Computed values

Calculations on an atomically thin sheet of orthorhombic Al₂CrMnO₄Cl₄ (space group Fmm2, #42) (2L) with r2SCAN+rVV10 (remark: doubtful) yield a valence band maximum below the vacuum level of 6.6 eV.
With HSE06@PBE, we obtain for a sheet of Sb2Te3 (space group Pnma) (1 layer) a valence band maximum below the vacuum level of 5.0 eV.